crystal & case & functional & remark & pKa at 25 °C \\
\hline
the aqueous equilibrium NH2OH ⇌ NH2O⁻ + H⁺ & ligand, in any protonation state: hydroxylamine & LC-ωPBE-D3(BJ)/SMD//B3LYP-D4 with no outer waters and a literature proton hydration energy & the same calculation in ωB97M-V/SMD missed its lab check; the method's mean absolute error on like measurements is 3.8 log units & 27.2 \\
[Ru(NH$_{3}$)$_{2}$(H$_{2}$O)$_{4}$]³⁺(aq) ⇌ [Ru(NH$_{3}$)$_{2}$(OH)(H$_{2}$O)$_{3}$]²⁺(aq) + H⁺(aq) & - & r2SCAN-D4/SMD//B3LYP-D4 with 12 explicit outer waters & the same calculation in ωB97M-V/SMD missed its lab check; the method's mean absolute error on like measurements is 2.6 log units & -0.1 \\